Computed values

r2SCAN predicts that monoclinic TiTa4Mo in C2/m has a states at the Fermi level per eV per atom of its element (Ti 3d) of 1.64, a states at the Fermi level per eV per atom of its element (Ta 5d) of 0.97 and a states at the Fermi level per eV per atom of its element (Mo 4d) of 0.51.